{"formula": "(100) orthorhombic AlInPAs surface", "sg": "Pmm2, orthorhombic", "case": "10.2 Å film", "xc": "LDA", "calculated minimum direct band gap [eV]": 1.279}
{"formula": "(110) triclinic WLiNa3O5 surface", "sg": "P-1, triclinic", "case": "8.7 Å film", "xc": "WC", "calculated minimum direct band gap [eV]": 3.548}
{"formula": "Mg2RuH6", "sg": "Fm-3m", "xc": "SCAN", "calculated minimum direct band gap [eV]": 3.622}
{"formula": "orthorhombic GaInSe3", "sg": "Cmc21, orthorhombic", "case": "free-standing 2D crystal, 1 layer", "xc": "HSE06+D3(BJ)", "calculated minimum direct band gap [eV]": 2.232, "direction-averaged hole mass mh (harmonic mean) [m_0]": 0.511}